{"compound": "Sc3InGa2N6", "space_group": "Cm", "system": "Si substituting for In, 1 in 4", "method": "DFT (LDA)", "remark": "doubtful: it includes the strain energy of another functional's geometry", "substitution energy [eV]": -1.20}
{"compound": "β-lithium phosphate", "space_group": "Pmn2₁, #31", "system": "Sn_P, 1 in every 4 substituted", "method": "DFT-PBE", "substitution energy [eV]": 7.24}
{"compound": "ordered Hf₀.₅Zr₀.₅W₂", "space_group": "F-43m, #216", "system": "Ti_Hf, 1 in every 4 substituted", "method": "DFT-PBEsol", "remark": "doubtful: it includes the strain energy of another functional's geometry", "substitution energy [eV]": 0.67}
{"compound": "GaAlAsSb", "space_group": "R3m", "system": "Ge substituting for As, under +2% of biaxial strain in the (0001) plane (on the ordered crystal's own axes), 1 in 7", "method": "DFT-PBE", "substitution energy [eV]": 1.15}
{"compound": "Al₂Ni", "space_group": "I4/mmm, #139", "system": "Ge_Al, 1 in every 18 substituted", "method": "DFT-PBEsol", "substitution energy [eV]": 0.72}
{"compound": "Al₂Si₂Sr", "space_group": "P-3m1, #164", "system": "Y_Sr, 1 in every 6 substituted", "method": "DFT-PBE", "substitution energy [eV]": -0.27}
{"compound": "MoN₄Nb₂Ti", "space_group": "P-3m1, #164", "system": "W_Ti, 1 in every 4 substituted", "method": "DFT-r2SCAN", "remark": "doubtful: it includes the strain energy of another functional's geometry", "substitution energy [eV]": 2.33}
{"compound": "S₄VW", "space_group": "P-6m2, #187", "system": "Nb_W, 1 in every 4 substituted", "method": "DFT-r2SCAN", "remark": "doubtful: it includes the strain energy of another functional's geometry", "substitution energy [eV]": -0.80}
{"compound": "nickel ditelluride", "space_group": "C2/m, #12", "system": "Cr_Ni, doped at 1 in 8, biaxially strained by -0.75% in the (10-10) plane", "method": "MACE-MPA-0 (machine-learned potential)", "remark": "doubtful: it includes the strain energy of another functional's geometry", "substitution energy [eV]": 0.65}
{"compound": "AlGa₂Sb₃", "space_group": "P3m1, #156", "system": "Hg_Al (site 1 of 2), 1 in every 6 substituted", "method": "rSCAN", "remark": "doubtful: it includes the strain energy of another functional's geometry", "substitution energy [eV]": 1.11}
{"compound": "As₃GaIn₂", "space_group": "I-4m2, #119", "system": "S_As (next to 2 Ga and 2 In), 1 in every 15 substituted", "method": "DFT-PBE", "remark": "doubtful: it includes the strain energy of another functional's geometry", "substitution energy [eV]": 0.00}
{"compound": "ordered Bi₂S₁.₅Te₁.₅", "space_group": "Cm, #8", "system": "Se_S (site 1 of 3), 1 in every 9 substituted", "method": "PBE+D3", "remark": "doubtful: it includes the strain energy of another functional's geometry", "substitution energy [eV]": 0.11}